We ran PBEsol (partly with r2SCAN force constants) + T-matrix and Boltzmann transport on a Ge-for-C substitution in 4H-silicon carbide (P63mc, No. 186) (4H, hexagonal C site, charge state +1, 1 unpaired electron, defect concentration 1×10²⁰ cm⁻³, free-carrier scattering neglected) (remark: the same calculation in r2SCAN missed its lab check on dopants that give free carriers; the defect's scattering is probably a little low; leaves out scattering by the defect's spin or reorientation; rough, as its electronic state depends on the k-points; sensitive to a small gap between the defect's levels) and found that its lattice thermal conductivity at 300 K (perpendicular to c) is 144 W/(m K) and its lattice thermal conductivity at 300 K (along c) is 137 W/(m K).